Compound & Space group & System & Method & Remark & Mean Fermi velocity [10⁵ m/s] \\
\hline
AuIn3 & No. 71 & - & PBEsol & doubtful & 11.30 \\
Ni3Pd & No. 221 & same cell size and shape as PdPt3 & PBE & doubtful & 1.793 \\